First-principles data

Q: What does r2SCAN give for ordered Ga<sub>1.5</sub>Al<sub>0.5</sub>O<sub>3</sub> in Cm, No. 8 (remark: doubtful: it includes the strain energy of another functional's geometry)?
A: The formation energy from the elements is -2.33 eV atom⁻¹.

Q: What does r2SCAN give for aluminium arsenide in Pa-3, No. 205?
A: The formation energy from the elements is -0.46 eV atom⁻¹.
In the lab, AlAs (F-43m) shows a formation enthalpy of -116.3 kJ/mol (298.15 K).

Q: What does rev-vdW-DF2 give for PtSe<sub>2</sub>Te<sub>2</sub>V in P3m1, No. 156?
A: The formation energy from the elements is -0.38 eV atom⁻¹.

Q: What does r2SCAN give for ordered Ga<sub>0.4</sub>Al<sub>0.6</sub>As in R3m, No. 160?
A: The formation energy from the elements is -0.56 eV atom⁻¹.

Task: estimate the PBE+D3 result for ordered In<sub>0.5</sub>Al<sub>0.5</sub>Bi in Amm2, No. 38 (remark: doubtful: it includes the strain energy of another functional's geometry).
Answer: formation energy from the elements 0.09 eV atom⁻¹

Q: What does LDA give for AlIrMnTa in F-43m, No. 216?
A: The formation energy from the elements is -0.58 eV atom⁻¹.

Task: estimate the MACE-MPA-0 (machine-learned potential) result for PtSTe in P-6m2, No. 187 (remark: doubtful: it includes the strain energy of another functional's geometry).
Answer: formation energy from the elements 0.08 eV atom⁻¹

Task: estimate the LDA result for Cr<sub>5</sub>NiTe<sub>6</sub> in P-3m1, No. 164.
Answer: formation energy from the elements 0.13 eV atom⁻¹

Task: estimate the SevenNet-0+D3(BJ) (machine-learned potential) result for KO<sub>6</sub>ScZr<sub>2</sub> in Amm2, No. 38.
Answer: formation energy from the elements -3.07 eV atom⁻¹

Q: What does PBEsol give for O<sub>8</sub>Si<sub>2</sub>SnZr in I-4m2, No. 119?
A: The formation energy from the elements is -2.73 eV atom⁻¹.

Task: estimate the PBEsol result for TiTaMoAl in F-43m.
Answer: formation energy from the elements -0.21 eV atom⁻¹

Task: estimate the PET-MAD-S 1.6+D3(BJ) (machine-learned potential) result for ordered AlTe<sub>0.25</sub>Se<sub>0.5</sub>S<sub>0.25</sub> in R3m, No. 160.
Answer: formation energy from the elements -0.74 eV atom⁻¹

Q: What does MACE-MPA-0 (machine-learned potential) give for MnPt<sub>6</sub>Si in P4/mmm, No. 123 (remark: not the ground state)?
A: The formation energy from the elements is -0.35 eV atom⁻¹.

Task: estimate the SevenNet-l3i5 (machine-learned potential) result for CGe<sub>2</sub>Si<sub>2</sub>Zr in Imm2, No. 44.
Answer: formation energy from the elements -0.02 eV atom⁻¹

Q: What does PBEsol give for In3GaP4 in I-43m?
A: The formation energy from the elements is 0.14 eV atom⁻¹.

Q: What does PBE give for a freestanding sheet of ordered WSe<sub>1.75</sub>S<sub>0.25</sub> (remark: doubtful: it includes the strain energy of another functional's geometry)?
A: The formation energy from the elements is -0.49 eV atom⁻¹.